{"compound": "Sb₈Te₉", "space_group": "R-3m", "system": "uniaxial strain ∥ [11-20]: +1%", "method": "PBE+D3(BJ)", "computed E_gap [eV]": 0.00}